First-principles data

Task: estimate the HSE06 on r2SCAN geometries result for an O atom (bonded to 1 In and 3 Zn; to 1 In and 2 Zn without the defect; 3.57 Å from the defect) at an O vacancy (charge 0; the missing O was bonded to 2 In and 2 Zn; nearest metals Zn at 1.7 Å, In at 1.9 Å, In at 2.3 Å, Zn at 2.3 Å and Zn at 2.9 Å) in a-InZnO (In:Zn = 1:5) (remark: such values missed their lab check; a learned potential made the glass; it may ionize in a larger cell).
Answer: NQCC C_Q for ¹⁷O 3.35 MHz

Task: estimate the DFT-PBEsol result for the band of the antisymmetric C-H stretch of CH3 bonded to In (4 modes per cell) at the reacting site after the step O-H* + InMe3 → O-InMe2* + CH4 on hydroxylated (-111)-oriented monoclinic HfO2 surface with 2.3 × 10¹⁴ terminal and 2.3 × 10¹⁴ bridging OH per cm² (computational cell 1.3 nm² in area) (remark: not checked against measurements; another conformer than in r2SCAN+rVV10; noisy force constants; the product may have lower forms).
Answer: IR intensity per cell with the field normal to the surface 1.7 km/mol

Task: estimate the r2SCAN+rVV10 result for lanthanum-doped tetragonal Hf0.25Zr0.75O2 (space group P42/nmc) with La on 6.25% of its cation sites and compensating vacancies on 1.56% of its O sites (zero external stress, random alloy modelled by one Zr23Hf7La2O63 SQS).
Answer: effective coordination number around La 7.2, average bond length of La 2.417 Å, effective coordination number around Zr 6.6, average bond length of Zr 2.151 Å, effective coordination number around Hf 6.4 and average bond length of Hf 2.132 Å

Task: estimate the rev-vdW-DF2 result for the reaction Hf(N(CH3)2)3(Cp)* → Hf(cyclo[CCHCHCHCH])(N(CH3)2)3* + H* on Hf/N-terminated HfN(100) (remark: this method missed its lab check).
Answer: Ea from the adsorbed reactant 0.80 eV and transition-state energy relative to the gas-phase reactant -1.54 eV

Q: What does BEEF-vdW on rev-vdW-DF2 geometries give for an ordered monolayer of the carboxylic acid C19H38O2 (R-COOH → RCOO* + H*, R = octadecyl, H* on a surface anion) on bare β-Ga2O3(010) (coverage 2.91 molecules nm⁻², 2 per surface cell) (remark: not checked against measurements; the uncoated surface has a lower, rebuilt form)?
A: The ΔE_rxn per molecule (vs uncoated surface + gas, negative if favourable) is -3.42 eV.

Task: estimate the r2SCAN with a full core hole result for an O atom (neighbours Ga at 1.92 Å (which has 4 O), Ga at 1.97 Å (5 O), Ga at 1.98 Å (4 O), In at 2.43 Å (6 O)) in amorphous multicomponent oxide with In, Ga and Zn cations in a mole ratio of 2:3:1 (no defects, quench #6, broadening = 1 eV, energy calibrated to expt. ZnO peak) (remark: such values missed their lab check; a learned potential made the glass).
Answer: oxygen K-edge XAS onset (0.25 Mb cross-section threshold) 532.99 eV, center of gravity of the O K-edge absorption from 528 to 548 eV 538.63 eV, photon energy of the 1st of 2 absorption maxima at the oxygen K edge 535.0 eV and absorption peak position E_peak at the O K edge (peak 2 of 2) 538.9 eV

Task: estimate the DFT-r2SCAN result for yttrium interstitial in amorphous Ta39Al14N47 (relaxed from the largest voids, site-averaged) (remark: not checked against measurements; a learned potential made the glass).
Answer: dissolution energy relative to bulk Y -0.47 eV

Task: estimate the PBEsol ΔSCF on r2SCAN+rVV10 geometries result for a surface O atom (bonded to Si, and to Zr of the adsorbate; accepting 2 H bonds from N; level with the adsorbate-free surface's top heavy atom) beside reacted Zr(NMe2)4 (turned into C8H25N4Zr (with H from the slab, on O)) on OH/NH-terminated β-Si3N4(0001) with 6.0 OH nm⁻² and 6.0 NH nm⁻² (coverage 0.67 × 10¹⁴ cm⁻²) (remark: its lab check passed, but had no case like this; the surface is metastable, as it has a lower form; other products may be lower).
Answer: binding energy Eb of the oxygen 1s level with respect to the vacuum level of the surface without adsorbates (calibrated to one measured line) 535.96 eV